## a-SiO2 with a surface OH coverage of 4.1 per nm², reaction [C5H9O2]* + Hf(NMe2)4 → NMe2* + [C5H9O2]Hf(NMe2)3 (Hf(NMe2)4 = tetrakis(dimethylamido)hafnium) at a full inhibitor layer of pivalic acid (bound by tBuCOOH + OH* → C5H9O2* + H2O; 2.8 per nm²), less one molecule per cell,, surface cell area 1.45 nm²
r²SCAN+rVV10 results
remark: an unconfirmed saddle; one patch of a glass that a learned potential made; the slab has a lower form
transition-state Bader charge of the reacting Si atom: 3.30 e
transition-state Bader charge of the reacting O atom: -1.43 e
transition-state Bader charge of the reacting Hf atom: 2.52 e
transition-state Bader charge of the reacting N atom: -1.21 e